PrErH2Cl4 (P-6m2), Er antisite on the Pr site by r2SCAN+rVV10 with HSE06 band edges (remark: Its formation energy is below zero at every Fermi level, so either the crystal takes up this defect in bulk, or a competing phase that would limit it isn't listed; 4f levels left out) -> trap level Et − Ev (+/0) 1.06 eV, donor ionization energy (+/0) 3.94 eV
CsSm(CO3)2 (C2/c), O-site vacancy, site 8f at 0.24 0.47 0.37 by DD-RSH-CAM (remark: 4f levels left out) -> trap level Et − Ev (2+/0) 4.79 eV, trap depth Ec − Et (2+/0) 4.00 eV, acceptor ionization energy (0/-) 7.58 eV, trap depth Ec − Et (0/-) 1.22 eV, trap level Et − Ev (-/2-) 8.46 eV, trap depth Ec − Et (-/2-) 0.33 eV
MgHg2S3 (Cmc21), interstitial H by r2SCAN+rVV10 with HSE06 band edges -> trap level Et − Ev (+/0) 1.74 eV, donor ionization energy (+/0) 0.01 eV
La3ZnAlS7 (P63), interstitial H by r2SCAN with HSE06 band edges -> trap level Et − Ev (+/-) 1.94 eV, trap depth Ec − Et (+/-) 1.37 eV